Calculated properties

Calculations on a neutral Y vacancy (next to 6 Mg and 6 Y) in MgY2 (R32) (24-atom cell, Y-rich) with PET-OMat-S (machine-learned potential) yield a formation energy of 1.19 eV. Calculations on neutral O in an interstitial position (O_i) in h-TiAl2 (36-atom cell, Al-rich) with DFT-PBEsol yield a formation energy of -2.86 eV. Calculations on a neutral P antisite on the Ga site (P_Ga) in gallium phosphide (32-atom cell, Ga-rich) with PET-OMat-S (machine-learned potential) yield a formation energy of 3.44 eV. With DFT-PBE, we obtain for a neutral W antisite on the Se site (W_Se) in WMoSeTe3 (P3m1) (24-atom cell, from the pure elements) (remark: doubtful: it includes the strain energy of another functional's geometry) a formation energy of 5.22 eV. With DFT-PBE, we obtain for a neutral vacant Se site (Va_Se) in B2CSe (R3m) (28-atom cell, from the pure elements) a formation energy of 0.41 eV. Calculations on a neutral vacant Se site (Va_Se) (site 2 of 3) in W2Mo2Se3Te5 (P3m1) (36-atom cell, from the pure elements) with rev-vdW-DF2 yield a formation energy of 3.67 eV. Calculations on a neutral vacant N site (Va_N) (next to 2 In and 4 Sc) in Sc5InN6 (C2/m) (36-atom cell, from the pure elements) with DFT-PBEsol yield a formation energy of 2.26 eV. With DFT-PBE, we obtain for a neutral vacant Mg site (Va_Mg) (site 6 of 7) in LiMg14Sn (Amm2) (32-atom cell, from the pure elements) (remark: doubtful: it includes the strain energy of another functional's geometry) a formation energy of 0.66 eV. Calculations on neutral H in an interstitial position (H_i) in hcp copper (P63/mmc) (36-atom cell, from the pure elements) with RPBE+D3 (remark: doubtful: it includes the strain energy of another functional's geometry) yield a formation energy of 0.32 eV. With MACE-MPA-0 (machine-learned potential), we obtain for a neutral vacant O site (Va_O) (3-fold site) in Sr2HfSnO6 (C2/m) (30-atom cell, from the pure elements) a formation energy of 5.12 eV. Calculations on a neutral Na interstitial (Na_i) in sodium tetrafluoroaurate (I4/mcm) (24-atom cell, from the pure elements) with DFT-PBE (remark: doubtful) yield a formation energy of -2.26 eV. With r2SCAN+D3(BJ), we obtain for a neutral Al-on-Se antisite in Al2SeS (P-6m2) (32-atom cell, from the pure elements) (remark: doubtful: it includes the strain energy of another functional's geometry) a formation energy of 4.71 eV. With DFT-PBE, we obtain for a neutral In antisite on the Sc site (In_Sc) (site 2 of 3) in Sc3InGa2N6 (Cm) (24-atom cell, from the pure elements) (remark: doubtful: it includes the strain energy of another functional's geometry) a formation energy of 5.04 eV. Calculations on a neutral Ca interstitial (Ca_i) in calcium iodide (Pnnm) (24-atom cell, Ca-rich) with AM05 yield a formation energy of 1.24 eV. Calculations on a neutral vacant Ru site (Va_Ru) in FeSi-type ruthenium monosilicide (32-atom cell, Si-rich) with DFT-r2SCAN (remark: doubtful: it includes the strain energy of another functional's geometry) yield a formation energy of 0.13 eV. Calculations on a neutral Sb antisite on the As site (Sb_As) in ordered InSb0.75As0.25 (P-43m) (32-atom cell, from the pure elements) with vdW-DF-cx (remark: doubtful: it includes the strain energy of another functional's geometry) yield a formation energy of 0.23 eV. With DFT (LDA), we obtain for a neutral Sc-on-Ga antisite (site 2 of 2) in ScGa2AlO6 (Cm) (30-atom cell, from the pure elements) (remark: doubtful: it includes the strain energy of another functional's geometry) a formation energy of -4.45 eV. Calculations on a neutral F interstitial in Ca3Cu2O4Cl2 (I4/mmm) (44-atom cell, from the pure elements) with r2SCAN+D4 (remark: doubtful: it includes the strain energy of another functional's geometry) yield a formation energy of -1.77 eV. With DFT-PBEsol, we obtain for a neutral Al-on-Ti antisite in TiV3Al2C2 (P3m1) (32-atom cell, from the pure elements) a formation energy of 1.74 eV. Calculations on a neutral Zn antisite on the P site (Zn_P) in lithium zinc thiophosphate (I-4) (35-atom cell, from the pure elements) with DFT (LDA) yield a formation energy of 3.46 eV. With DFT (LDA), we obtain for a neutral Mo vacancy in NbMoS4 (P-6m2) (24-atom cell, from the pure elements) (remark: doubtful: it includes the strain energy of another functional's geometry) a formation energy of 6.94 eV. With PET-OMat-S (machine-learned potential), we obtain for a neutral vacant Pb site (Va_Pb) in MgPbO2 (P4/nmm) (32-atom cell, from the pure elements) a formation energy of 4.31 eV. With DFT-r2SCAN, we obtain for a neutral Zr antisite on the Os site (Zr_Os) (6-fold site) in ZrOs2 (P63/mmc) (36-atom cell, Os-rich) (remark: doubtful: it includes the strain energy of another functional's geometry) a formation energy of 1.92 eV. Calculations on a neutral S antisite on the Te site (S_Te) in Ge3SSeTe (P3m1) (24-atom cell, from the pure elements) with DFT-PBEsol yield a formation energy of -0.34 eV. Calculations on a neutral S antisite on the Se site (S_Se) (site 1 of 2) in Ge4SSe2Te (Pm) (32-atom cell, from the pure elements) with rev-vdW-DF2 yield a formation energy of -0.21 eV. Calculations on a neutral Mo antisite on the Hf site (Mo_Hf) in HfZrWMo3 (R3m) (24-atom cell, from the pure elements) with DFT-r2SCAN (remark: doubtful: it includes the strain energy of another functional's geometry) yield a formation energy of 1.62 eV. With DFT-r2SCAN, we obtain for a neutral vacant Se site (Va_Se) (site 5 of 5) in CdHgBe3Se5 (Imm2) (50-atom cell, from the pure elements) (remark: doubtful: it includes the strain energy of another functional's geometry) a formation energy of 1.54 eV. Calculations on a neutral In antisite on the Ga site (In_Ga) (site 2 of 2) in InGaAlAs3 (P1) (24-atom cell, from the pure elements) with SevenNet-0 (machine-learned potential) yield a formation energy of 0.30 eV. With DFT (LDA), we obtain for a neutral vacant As site (Va_As) (site 2 of 3) in GaAl3PAs3 (R3m) (32-atom cell, from the pure elements) (remark: doubtful: it includes the strain energy of another functional's geometry) a formation energy of 4.21 eV. Calculations on a neutral vacant Si site (Va_Si) (next to 4 Ge) in Ge7Si5 (P1) (36-atom cell, Ge-rich) with DFT (LDA) (remark: doubtful: it includes the strain energy of another functional's geometry) yield a formation energy of 2.87 eV. With r2SCAN+rVV10, we obtain for a neutral S-on-Se antisite (site 4 of 5) in Ti2ZrSSe5 (P3m1) (36-atom cell, from the pure elements) (remark: doubtful: it includes the strain energy of another functional's geometry) a formation energy of -0.44 eV. Calculations on a neutral Sb antisite on the Hf site (Sb_Hf) in SrHfNi2Sb2 (R3m) (24-atom cell, from the pure elements) with DFT-PBE (remark: doubtful: it includes the strain energy of another functional's geometry) yield a formation energy of 2.81 eV.